Calculated properties

| formula | symmetry | case | functional | remark | substitutional energy [eV] |
|---|---|---|---|---|---|
| CaNi<sub>5</sub>Al<sub>7</sub> | C2, no. 5 | Si-for-Al substitution (SiAl) (next to 6 Al and 4 Ni), substituted fraction x = 1/14 | r2SCAN | - | -0.08 |
| Na5Li3 | Im-3m | Mg substituting for Na (next to 8 Na), 1 in 20 | OFR2 | doubtful: the cell isn't fully relaxed | 0.30 |